Calculated properties

Task: estimate the PBEsol result for the point defect Ga_Sn (site 1 of 2) in a sheet of Se4Sn3 (1 in 12).
Answer: density of states within about 0.4 eV of the Fermi level 0.383 states/eV per atom

Task: estimate the HSE06 result for the point defect Mo_W (site 1 of 2) in S8SnVW2 (Cm) (1 in 4).
Answer: density of states within about 0.4 eV of the Fermi level 0.260 states/eV per atom

Task: estimate the LDA+SOC result for a neutral Al-on-Fe antisite (site 1 of 2) in UFe8Al4 (C2/m) (26-atom cell) (remark: doubtful).
Answer: density of states within about 0.4 eV of the Fermi level 1.222 states/eV per atom, net spin moment of the cell 17.02 μB, largest spin moment on one atom 1.656 μB and largest orbital moment on one atom, in size 0.550 μB

Task: estimate the HSE06 result for Li substituting for Cu (next to 8 Al, 1 Cu and 5 Ir) in Ir2Ni3Cu3Al8 (P4mm) (1 in 6).
Answer: density of states within about 0.4 eV of the Fermi level 0.251 states/eV per atom

Q: What does r2SCAN+SOC give for the point defect Hf_Ti in Al5RuTi (P4/mmm) (1 in 4)?
A: The density of states within about 0.4 eV of the Fermi level is 0.383 states/eV per atom.

Q: What does HSE06 give for N substituting for O (next to 1 Co and 1 Mn) in Sr2LaCoMnO7 (I4mm) (1 in 28) (remark: doubtful: the run may have ended in a false, metastable or unconverged electronic or spin state)?
A: The density of states within about 0.4 eV of the Fermi level is 0.042 states/eV per atom, the spin polarisation near the Fermi level is 60.24 %, the net spin moment of the cell is 17 μB and the largest spin moment on one atom is 2.965 μB.

Q: What does rVV10 give for the point defect Sn_Mo^{0} (site 2 of 2) in Mo2Se6Sn (Cm) (27-atom cell)?
A: The density of states within about 0.4 eV of the Fermi level is 0.437 states/eV per atom.

Task: estimate the PBEsol result for As3Ir6SiSr (P-6m2).
Answer: density of states within about 0.4 eV of the Fermi level 0.407 states/eV per atom

Q: What does BEEF-vdW give for Ag substituting for Pd in MnPd2Ga (P4/mmm) (1 in 16)?
A: The density of states within about 0.4 eV of the Fermi level is 0.561 states/eV per atom, the spin polarisation near the Fermi level is -58.28 %, the net spin moment of the cell is 33.19 μB and the largest spin moment on one atom is 3.801 μB.

Q: What does optB88-vdW give for La2Rh3Si4Zn (P-4m2)?
A: The density of states within about 0.4 eV of the Fermi level is 0.626 states/eV per atom.

Q: What does r2SCAN+SOC give for AgCuGe2Sr (I-4m2)?
A: The density of states within about 0.4 eV of the Fermi level is 0.320 states/eV per atom.

Q: What does HSE06 give for the point defect W_Hf in HfNi2Si2 (I4/mmm) (1 in 9)?
A: The density of states within about 0.4 eV of the Fermi level is 0.336 states/eV per atom.